Calculated properties

Task: estimate the PBEsol+U result for UCs2I6 (Fm-3m, No. 225).
Answer: magnetic moment per atom 0.2 μB/atom

Q: What does GGA-PBEsol give for a (110) film of Zn3Ni2Pd (about 8 Å thick, with Mn for the outermost Ni)?
A: The magnetic moment per atom is 0.6 μB/atom.

Task: estimate the SCAN+rVV10 result for TiCsTeSe (Cc, No. 9).
Answer: magnetic moment per atom 0.2 μB/atom

Task: estimate the GGA-PBEsol result for NiMn3 (100) (I4/mmm, No. 139) (8.7 Å film) (remark: doubtful).
Answer: magnetic moment per atom 0.6 μB/atom

Task: estimate the N12 result for La3Co3Sb (P63/m).
Answer: magnetic moment per atom 0.2 μB/atom

Q: What does DFT-LDA give for ZnIr3Fe2 (P4/mmm, No. 123)?
A: The magnetic moment per atom is 0.6 μB/atom.

Q: What does PBEsol+U give for MnBaP2S8 (11-20) (P-3, No. 147) (8.7 Å film) (remark: doubtful)?
A: The magnetic moment per atom is 0.3 μB/atom.

Task: estimate the r2SCAN meta-GGA result for Al4AgCo2 (11-20) (R3m, No. 160) (7.0 Å film).
Answer: magnetic moment per atom 0.4 μB/atom

Q: What does PBEsol+SOC give for ThCr2Si2-type Co2SmSi2 (101) (3.6 Å film) (remark: doubtful)?
A: The magnetic moment per atom is 1.1 μB/atom.

Q: What does r2SCAN meta-GGA give for Ni2CuFe3Pd (P1, No. 1)?
A: The magnetic moment per atom is 1.5 μB/atom.

Q: What does GGA-PBEsol give for PdEuGe3 (100) (I4mm, No. 107) (8.9 Å film)?
A: The magnetic moment per atom is 1.4 μB/atom.

Q: What does LDA+U give for CmO2 (Fm-3m)?
A: The magnetic moment per atom is 2.0 μB/atom.

Task: estimate the GGA-PBEsol result for Al4PtCo2Ru (11-20) (R-3m, No. 166) (4.1 Å film).
Answer: magnetic moment per atom 0.2 μB/atom

Task: estimate the r2SCAN meta-GGA result for a (0001) film of Co2Ir2Ru (about 10 Å thick (on the ordered crystal's own axes)) (remark: doubtful: the cell isn't fully relaxed).
Answer: magnetic moment per atom 1.2 μB/atom

Task: estimate the WC result for PtPdFe4B4 (P4/m, No. 83).
Answer: magnetic moment per atom 0.8 μB/atom

Task: estimate the BEEF-vdW result for MoBaF6 (R-3m, No. 166).
Answer: magnetic moment per atom 0.2 μB/atom

Q: What does DFT-LDA give for the (11-20) surface of RbGeVCl6 (P312) (13.0 Å film)?
A: The magnetic moment per atom is 0.2 μB/atom.

Q: What does r2SCAN meta-GGA give for rutile vanadium(IV) oxide (101) (7.2 Å film)?
A: The magnetic moment per atom is 0.3 μB/atom.

Task: estimate the MS-B86bl result for SnFe3Ge (10-11) (R-3m, No. 166) (17.0 Å film).
Answer: magnetic moment per atom 1.2 μB/atom

Task: estimate the GGA-PBEsol result for Ni2Pt4Fe3 (C2/m, No. 12).
Answer: magnetic moment per atom 1.2 μB/atom

Task: estimate the HISS result for Pd5Pt2Fe2 (C2/m, No. 12).
Answer: magnetic moment per atom 1.0 μB/atom

Task: estimate the HSE06 hybrid DFT result for the (001) surface of MnTe2 (Pa-3) (6.3 Å film).
Answer: magnetic moment per atom 1.2 μB/atom

Q: What does r2SCAN meta-GGA give for Ni4Co3V (I4/mmm, No. 139) (remark: doubtful)?
A: The magnetic moment per atom is 0.8 μB/atom.

Task: estimate the r2SCAN meta-GGA result for GdNaSe2 (R-3m, No. 166).
Answer: magnetic moment per atom 1.8 μB/atom

Q: What does HSE06 hybrid DFT give for NiNa2RbO2 (100) (I4/mmm, No. 139) (9.3 Å film)?
A: The magnetic moment per atom is 0.2 μB/atom.

Q: What does LDA+U give for a sheet of V2NiF12 (P-1, No. 2) (1 layer)?
A: The magnetic moment per atom is 0.1 μB/atom.

Task: estimate the r2SCAN meta-GGA result for Ni3PtFe3Mn (110) (P4mm, No. 99) (3.7 Å film).
Answer: magnetic moment per atom 2.1 μB/atom

Q: What does DFT-LDA give for Cu5CoTi6 (C2/m, No. 12)?
A: The magnetic moment per atom is 0.0 μB/atom.

Q: What does HISS give for CrLiGe2O6 (001) (C2/c, No. 15) (5.1 Å film)?
A: The magnetic moment per atom is 0.3 μB/atom.

Q: What does GGA-PBEsol give for the (100) surface of ErFe2Si2 (I4/mmm) (5.8 Å film)?
A: The magnetic moment per atom is 1.1 μB/atom.

Q: What does r2SCAN+rVV10 give for Ni3FeB2 (Fmm2, No. 42)?
A: The magnetic moment per atom is 0.5 μB/atom.

Q: What does optB86b-vdW give for Mn2TaSi (Fm-3m, No. 225)?
A: The magnetic moment per atom is 0.2 μB/atom.